Q: What does HSE06 (partly with r2SCAN force constants) + T-matrix and Boltzmann transport give for Cl_{C} in 4H-SiC (4H polytype, hexagonal (h) C site, neutral, 1 unpaired electron, 1e20 defects/cm³) (remark: the same calculation in r2SCAN missed its lab check; leaves out scattering by the defect's spin or reorientation; from a small supercell, whose images affect the defect strongly)?
A: The lattice thermal conductivity perpendicular to the c axis at 300 K is 240 W m-1 K-1 and the lattice thermal conductivity along the c axis at 300 K is 208 W m-1 K-1.

Task: estimate the r2SCAN + T-matrix and Boltzmann transport result for Mg_{i} in AlSb (charge +2, no free-carrier scattering, 1e20 defects/cm³) (remark: this method missed its lab check on dopants that give free carriers; the defect's scattering is probably a little low).
Answer: lattice thermal conductivity κ_L at 300 K with the defect modeled as a massless force-constant perturbation 38.1 W m-1 K-1

Task: estimate the r2SCAN + T-matrix and Boltzmann transport result for La_{In} in c-In2O3 (C2-symmetric In site, charge +2, no free-carrier scattering) (remark: this method missed its lab check on dopants that give free carriers; the defect's scattering is probably a little low; rough, as it's largely extrapolated to long waves; rough, as an atom is too loosely held to be harmonic).
Answer: κ_L at 300 K with 1 × 10²¹ defects/cm³ 3.38 W m-1 K-1

Task: estimate the r2SCAN + T-matrix and Boltzmann transport result for Nb_{Ge} in Ge (neutral, 1 unpaired electron, Nb relaxed off the site, like an interstitial beside a vacancy) (remark: this method missed its lab check; leaves out scattering by the defect's spin or reorientation; rough, as it's largely extrapolated to long waves; rough, as its electronic state depends on the k-points).
Answer: κ_L at 300 K with 1 × 10²¹ defects/cm³ 10.2 W m-1 K-1

Task: estimate the HSE06 (partly with r2SCAN force constants) + T-matrix and Boltzmann transport result for Bi_{Si} in β-Si3N4 (charge -1, Bi relaxed off the site, like an interstitial beside a vacancy, no free-carrier scattering, averaged over directions) (remark: the same calculation in r2SCAN missed its lab check on dopants that give free carriers; the defect's scattering is probably a little low; this method makes the pure crystal's conductivity far too high).
Answer: phonon thermal conductivity at 300 K and a defect density of 1 × 10¹⁷ cm⁻³ 202 W m-1 K-1, κ_ph (T = 300 K, n_def = 1 × 10¹⁸ cm⁻³) 189 W m-1 K-1, phononic thermal conductivity at 300 K with 1 × 10¹⁹ defects per cubic centimetre 136 W m-1 K-1 and phononic thermal conductivity at 300 K with 1 × 10²⁰ defects per cubic centimeter 50.5 W m-1 K-1

Task: estimate the r2SCAN + T-matrix and Boltzmann transport result for C_{N} in AlN (charge +5, C relaxed off the site, like an interstitial beside a vacancy, no free-carrier scattering, 1e20 defects/cm³) (remark: this method missed its lab check on dopants that give free carriers; the defect's scattering is probably a little low).
Answer: lattice thermal conductivity perpendicular to the c axis at 300 K 98.0 W m-1 K-1 and lattice thermal conductivity along the c axis at 300 K 96.9 W m-1 K-1

Task: estimate the PBEsol (partly with r2SCAN force constants) + T-matrix and Boltzmann transport result for Cl_{O} in alpha-Ga2O3 (space group #167) (charge +1, no free-carrier scattering, 1e20 defects/cm³, averaged over directions) (remark: the same calculation in r2SCAN missed its lab check on dopants that give free carriers; the defect's scattering is probably a little low).
Answer: k_L (T = 300 K, boundary scattering length 20 nm) 5.28 W m-1 K-1, k_L (T = 300 K, boundary scattering length 100 nm) 7.98 W m-1 K-1 and k_L (T = 300 K, boundary scattering length 1000 nm) 11.7 W m-1 K-1

Q: What does HSE06 (partly with r2SCAN force constants) + T-matrix and Boltzmann transport give for Ce on Zn's site in ZnInGaO4 (space group R3m) (ordered model, charge +2, no free-carrier scattering, 1e20 defects/cm³, averaged over directions) (remark: the same calculation in r2SCAN missed its lab check on dopants that give free carriers; the real, disordered material conducts heat much less well)?
A: The lattice thermal conductivity κ_L at 300 K in the mass-only approximation for defect scattering is 20.9 W m-1 K-1.